Sr3W2N6 (I4/mmm) was studied in DFT (r2SCAN), where its reflectance (450 nm) equals 33 %, its reflectance (550 nm) equals 29 %, its reflectance (633 nm) equals 27 % and its reflectance (650 nm) equals 27 %.

Within DFT (r2SCAN), tetragonal Mg2RhAu (P4/mmm) is found to have a reflectance (450 nm) of 50 %, a reflectance (550 nm) of 67 %, a reflectance (633 nm) of 74 % and a reflectance (650 nm) of 75 %.

Within DFT (r2SCAN), hexagonal MgNi3Ga2 (P63/mmc) is found to have a reflectance (450 nm) of 46 %, a reflectance (550 nm) of 52 %, a reflectance (633 nm) of 62 % and a reflectance (650 nm) of 64 %.

orthorhombic ScCoAl4 (Pmma) was studied in DFT (r2SCAN), where its reflectance (450 nm) equals 52 %, its reflectance (550 nm) equals 53 %, its reflectance (633 nm) equals 59 % and its reflectance (650 nm) equals 60 %.

monoclinic Mg8Rh2Ir (C2/m) was studied in DFT (r2SCAN), where its reflectance (450 nm) equals 50 %, its reflectance (550 nm) equals 51 %, its reflectance (633 nm) equals 57 % and its reflectance (650 nm) equals 58 %.

CaZrRh2 (P4/mmm) was studied in DFT (r2SCAN), where its reflectance (450 nm) equals 37 %, its reflectance (550 nm) equals 46 %, its reflectance (633 nm) equals 51 % and its reflectance (650 nm) equals 53 %.

Within DFT (r2SCAN), orthorhombic HfNbB2 (Amm2) is found to have a reflectance (450 nm) of 42 %, a reflectance (550 nm) of 47 %, a reflectance (633 nm) of 52 % and a reflectance (650 nm) of 52 %.

Within DFT (r2SCAN), L10 PtZn is found to have a reflectance (450 nm) of 52 %, a reflectance (550 nm) of 57 %, a reflectance (633 nm) of 60 % and a reflectance (650 nm) of 60 %.